Simulation summary

Q: What does PET-OMat-S (machine-learned potential) give for Y2Zn2Al (P4/mbm)?
A: The elastic stiffness constant C<sub>44</sub> is 45.07 GPa, the Γ-point frequency of the computational cell's topmost phonon branch is 217.2 cm⁻¹, the VRH Poisson's ratio is 0.303, the isotropic aggregate V<sub>P</sub> is 4.510 km s⁻¹, the isotropic aggregate V<sub>S</sub> is 2.399 km s⁻¹ and the Debye temperature (elastic) is 285.7 K.

Q: What does LDA give for the (11-20) surface of NaIBr2 (P63/mmc) (9.2 Å film)?
A: The E<sub>vac</sub> − E<sub>VBM</sub> is 6.03 eV.

Task: estimate the PBEsol result for tetragonal Rb<sub>2</sub>VCl<sub>4</sub>Br<sub>2</sub>(101) surface (No. 139) (11.5 Å thick film).
Answer: E<sub>vac</sub> − E<sub>F</sub> 5.34 eV

Task: estimate the r2SCAN result for KRbMnF5 (Pmmm) (remark: doubtful).
Answer: hole conductivity effective mass (directional harmonic mean) 1.563 mₑ

Task: estimate the r2SCAN result for the (010) surface of SrCa3Zn (Cm) (8.2 Å film).
Answer: electronic density of states near the Fermi level (within about 0.2 eV) 1.256 states/eV per atom

Task: estimate the optB88-vdW result for a Li substitutional on Bi in R-phase BiFeO<sub>3</sub> (site fraction 1/8) (remark: doubtful: it includes the strain energy of another functional's geometry).
Answer: substitutional energy -0.62 eV

Task: estimate the PET-OMAD-S (machine-learned potential) result for Sn substituting for In (site 1 of 3) in In5GaSb6 (Pmm2) (1 in 20).
Answer: substitutional energy 0.22 eV

Q: What does PBEsol give for monoclinic Rb<sub>2</sub>BaCd<sub>2</sub>SeS<sub>3</sub> (No. 8) (remark: doubtful)?
A: The hole conductivity effective mass (directional harmonic mean) is 1.005 mₑ.

Q: What does r2SCAN+D3(BJ) give for neutral H in an interstitial position in orthorhombic Rb<sub>2</sub>Pt<sub>3</sub>S<sub>4</sub> (No. 69) (supercell size: 36 atoms)?
A: The net spin magnetic moment per cell is 1 Bohr magnetons and the largest local spin magnetic moment μ<sub>spin</sub> is 0.278 Bohr magnetons.

Q: What does rVV10 give for a nanosheet of monoclinic WMoS<sub>2</sub>Se<sub>2</sub> (No. 10) (1-layer slab) (remark: doubtful)?
A: The EA is 4.50 eV.

Task: estimate the MEAM (force field) result for rhombohedral CoPd<sub>3</sub>(11-20) surface (No. 166) (6.7 Å thick film).
Answer: surface energy 1.87 J m⁻²

Q: What does r2SCAN+SOC give for tetragonal Sc<sub>3</sub>Ir<sub>2</sub>Zn(110) surface (No. 123) (6.7 Å thick film) (remark: doubtful)?
A: The electronic density of states near the Fermi level (within about 0.2 eV) is 0.646 states/eV per atom.

Q: What does SevenNet-l3i5 (machine-learned potential) give for monoclinic Cs<sub>2</sub>K<sub>2</sub>SnGeF<sub>12</sub> (No. 5)?
A: The volume is 23.1 Å³/atom.

Q: What does PBEsol give for a neutral Te antisite on the Bi site (site 2 of 2) in tetragonal Ba<sub>8</sub>Bi<sub>5</sub>Te (No. 82) (pure-element reservoirs, 28-atom supercell)?
A: The formation enthalpy is -1.95 eV.

Q: What does r2SCAN give for a Mo substitutional on Zr in hexagonal HfZrN<sub>2</sub> (No. 187) (site fraction 1/9)?
A: The lattice parameter a is 3.144 angstrom, the lattice parameter c is 5.474 angstrom, the ⟨d<sub>NN</sub>⟩ (dopant site, 6-fold coordination) is 2.246 angstrom and the lattice volume change on a per-atom basis is -1.040 %.

Task: estimate the r2SCAN result for rhombohedral InAl<sub>3</sub>P<sub>2</sub>As<sub>2</sub>(11-20) surface (No. 160) (6.0 Å thick film).
Answer: EA 4.84 eV